Calculated properties

P on O's site in monoclinic HfO2 (space group P21/c) (on the 4e site with 3 Hf + 1 O neighbours at a mean 2.19 Å) was studied in DD-RSH-CAM (remark: this method missed its lab check), where its (3+/+) thermodynamic transition level above the valence band edge equals 3.63 eV, its (3+/+) thermodynamic transition level below the conduction band edge equals 3.15 eV, its (+/-) thermodynamic transition level above the valence band edge equals 4.21 eV and its (+/-) thermodynamic transition level below the conduction band edge equals 2.57 eV.